Computed values

corundum (aluminum oxide), Zr_Al-Si_Al, charge +1, spin 1/2, about C1 symmetry, nucleus: O with 1 Si at 1.69 Å, 2 Al at 1.90 to 2.17 Å and 1 Zr at 2.09 Å, 2.09 Å from the atom with the most spin
functional: HSE06
remark: this charge is never the stable one
isotropic ¹⁷O hyperfine coupling a: -16.7 MHz
axial ¹⁷O hyperfine coupling b (A∥ = a + 2b): -5.79 MHz
quadrupole coupling eQVzz/h of ¹⁷O: -3.85 MHz
field-gradient asymmetry η: 0.76
net spin on the atom (in its Voronoi cell): 0.070 electrons
net s spin on the atom (in its PAW sphere): 0.002 electrons

monoclinic hafnia (space group P2_1/c), H_i-Nb_Hf, charge -1, spin 1/2, about C1 symmetry, nucleus: O with 3 Hf at 2.14 to 2.19 Å, 1 Nb at 2.25 Å and 1 H at 2.26 Å, 2.25 Å from the atom with the most spin
functional: PBEsol on HSE06 geometries
isotropic ¹⁷O hyperfine coupling a: 2.16 MHz
axial ¹⁷O hyperfine coupling b (A∥ = a + 2b): -2.15 MHz
quadrupole coupling eQVzz/h of ¹⁷O: 0.99 MHz
net spin on the atom (in its Voronoi cell): 0.018 electrons

m-zirconium dioxide, N_O-C_O, charge +2, spin 1/2, on the O site with 3 Zr at a mean 2.09 Å and the O site with 3 Zr at a mean 2.09 Å, about C1 symmetry, nucleus: O with 4 Zr at 2.09 to 2.32 Å, 4.09 Å from the atom with the most spin
functional: PBEsol on HSE06 geometries
isotropic ¹⁷O hyperfine coupling a: -6.83 MHz
axial ¹⁷O hyperfine coupling b (A∥ = a + 2b): -2.88 MHz
quadrupole coupling eQVzz/h of ¹⁷O: 0.66 MHz
net spin on the atom (in its Voronoi cell): 0.022 electrons